First-principles data

When an O atom (bonded to 2 In and 2 Zn; to 1 In and 2 Zn without the defect; 2.78 Å from the defect) at an O vacancy holding one H (charge -1; as H on metal; the missing O was bonded to 3 In; nearest metals In at 2.0 Å, In at 2.6 Å, In at 2.9 Å, Zn at 3.1 Å and In at 3.6 Å) in low-density a-InGaZnO<sub>4</sub> model with ρ = 4.75 g·cm⁻³ is calculated with LAK on r2SCAN geometries (remark: such values missed their lab check; a learned potential made the glass; metals trap two of the electrons, and in HSE06 such forms are almost never as stable as charge +1; the sign means little, as η is near 1), the oxygen-17 quadrupolar coupling C_Q is -1.55 MHz.